Calculated properties

Q: What does r2SCAN give for YPd4 in Imma?
A: The net magnetic moment is 0.00 μB per atom.

Q: What does r2SCAN give for Pd4Cu3 in C2/m?
A: The spin polarisation of the current, negative for the minority spin is 0.00 %, the lowest plasma frequency of any direction is 4.73 eV, the highest plasma frequency of any direction is 6.09 eV, the resistivity times mean free path is 9.8 10⁻¹⁶ Ω m², the resistivity times mean free path, along the best axis is 7.0 10⁻¹⁶ Ω m² and the resistivity times mean free path, along the worst axis is 13.0 10⁻¹⁶ Ω m².

Task: estimate the r2SCAN result for HfRuSi in P-62m.
Answer: formation energy -0.98 eV per atom

Q: What does rev-vdW-DF2 give for BiBrO2Sr in Cmcm, No. 63?
A: The formation energy is -2.07 eV per atom.

Q: What does r2SCAN give for stannite CZGS?
A: The lattice thermal conductivity along a at 300 K by the Boltzmann equation in r2SCAN is 9.61 W/(m K), the lattice thermal conductivity along b at 300 K by the Boltzmann equation in r2SCAN is 9.61 W/(m K), the lattice thermal conductivity along c at 300 K by the Boltzmann equation in r2SCAN is 8.39 W/(m K), the free path beyond which half of the heat is carried at 300 K by the Boltzmann equation in r2SCAN is 168.4 nm, the mean lattice thermal conductivity with one isotope of each element at 300 K by the Boltzmann equation in r2SCAN is 9.31 W/(m K) and the share of the heat-carrying phonons' scattering that is by four-phonon collisions at 300 K by the Boltzmann equation in r2SCAN is 15.0 %.

Task: estimate the r2SCAN result for O4RuZn in P2/c, No. 13.
Answer: largest atomic moment 0.80 μB, magnetisation 0.00 T and lead of parallel spins over the best other order -47 meV per magnetic atom

Task: estimate the r2SCAN+rVV10 result for the (0001) surface of Na3Y3(BO3)4 in P63mc.
Answer: surface energy 1.24 J/m²

Task: estimate the r2SCAN+D4 with independent particles and HSE06's gap, where absorption reaches 1 per μm result for germanium monotelluride (GeTe) in Pnma, No. 62 (gap: HSE06, wavelength: 589, thickness: 500) (remark: by direct transitions alone, 0.64 eV above the indirect gap).
Answer: photon energy at which absorption reaches 1 per μm 1.28 eV

Q: What does r2SCAN give for AlC2Mo2Ti in P63/mmc, No. 194?
A: The formation energy is -0.52 eV per atom.

Q: What does r2SCAN give for Sr4GaSn3 in Amm2?
A: The density is 4.75 g/cm³, the energy above competing phases is 5 meV/atom, the cohesive energy is 3.22 eV/atom and the states at Fermi level is 0.21 per eV per atom.

Task: estimate the derived from AMSET without the carriers' screening of phonons (r2SCAN's bands fitted to HSE06's, with spin-orbit coupling), and from the phonons' Boltzmann equation (r2SCAN) result for Cu2BeSiTe4 in I-42m.
Answer: peak figure of merit with holes at 300 K for the calculated lattice 0.0333

Q: What does r2SCAN give for BiNiSe in P213, No. 198 (remark: the magnetic order is undecided)?
A: The net magnetic moment is 0.04 μB per atom.